compound  space group  system  method  remark  change in the ideal tensile strength from the pure host's [%]
TiN  Fm-3m  ordered C-for-N substitution (1 per 8 N sites), neutral Ti8N7C cell of symmetry Fm-3m, in tension along [100], other stresses relaxed  r2SCAN meta-GGA  not checked against measurements; earlier instabilities weren't tested; the pure host has one before its peak; too small to tell from the k-mesh's error  -0.7